Simulation summary

Compound, Space group, Method, Calculated band gap E_g [eV], observed
SeTeZn2, "P-4m2, No. 115", RPBE, 0.91, "ZnSe0.5Te0.5 (alloy, F-43m): band gap = 2.3 eV"